Calculated properties

derived from AMSET without the carriers' screening of phonons (r2SCAN's bands fitted to HSE06's, with spin-orbit coupling), and from the phonons' Boltzmann equation (r2SCAN) run on half-Heusler HfPdSn [F-43m] finished: p-type zT_max at 600 K with κ_lat extrapolated from 300 K = 0.445